formula & symmetry & functional & cell volume per atom [Å^3/atom] \\
\hline
TiPdAl & P63/mmc & r2SCAN meta-GGA & 15 \\